Simulation summary

We ran transition-state theory on rev-vdW-DF2//r²SCAN+rVV10 on the reaction N-H* + HfCl4 → N-HfCl3* + HCl at a full inhibitor layer of methanesulfonic acid (bound by MeSO3H + NH2* → CH3SO3* + NH3; 3.4 per nm²), less one molecule per cell, on amorphous Si3N4 with 4.3 NH2 and 4.3 NH per nm² (1.16 nm² cell, gas at 10 Pa) (remark: not checked against measurements; an unconfirmed saddle; its edge-sharing tetrahedra may be unusually reactive; one patch of a glass that a learned potential made; the slab has a lower form; with estimated vibrations) and found that its Arrhenius activation energy of the reaction from the adsorbed state (250 °C) is 1.25 eV, its log10 of the rate constant of the reaction from the adsorbed state in s⁻¹ (250 °C) is 1.0, its log10 of the reverse rate constant in s⁻¹ (250 °C) is 8.5 and its log10 of the reaction probability per collision (250 °C) is -6.9.
We ran transition-state theory on optB88-vdW//r²SCAN+rVV10 on the reaction RuCp2 → C10H9Ru* + H* (by C-H scission; RuCp2 = bis(cyclopentadienyl)ruthenium) on bare Mo(110) (1.12 nm² cell, gas at 10 Pa) (remark: r2SCAN+rVV10 missed its lab check on sticking probabilities; crowded by its periodic images; the adsorbed molecule has a nearly broken bond) and found that its Arrhenius activation energy of the reaction from the adsorbed state (250 °C) is 0.68 eV and its log10 of the rate constant of the reaction from the adsorbed state in s⁻¹ (250 °C) is 5.8.